DFT results

Compound, Case, Method, Remark, Energy relative to the wurtzite film [meV per formula unit]
"(Mg, Si) co-doped layered hexagonal GaN with 8.33% Mg and 8.33% Si on the cation sites, layers held flat", "in-plane cell vectors of the wurtzite phase's (0001) plane scaled by 0% biaxial strain, one special quasi-random Ga40Mg4Si4N48 cell", DFT-LDA, not checked against measurements, 537.7
"(Zn, Ti) co-doped layered hexagonal AlN with 16.7% Zn and 16.7% Ti on the cation sites, layers held flat", "in-plane cell vectors of the wurtzite phase's (0001) plane scaled by -3% biaxial strain, one special quasi-random Al32Zn8Ti8N48 cell", DFT-LDA, not checked against measurements, 542.5
"(Mg, Zr) co-doped layered hexagonal GaN with 16.7% Mg and 16.7% Zr on the cation sites, layers held flat", "in-plane cell vectors of the wurtzite phase's (0001) plane scaled by -2% biaxial strain, one special quasi-random Ga32Mg8Zr8N48 cell", DFT (r2SCAN), not checked against measurements, 441.1
"(Ca, Hf) co-doped layered hexagonal GaN with 16.7% Ca and 16.7% Hf on the cation sites, layers held flat", "in-plane cell vectors of the wurtzite phase's (0001) plane scaled by -2% biaxial strain, one special quasi-random Ga32Ca8Hf8N48 cell", DFT-LDA, not checked against measurements, 411.0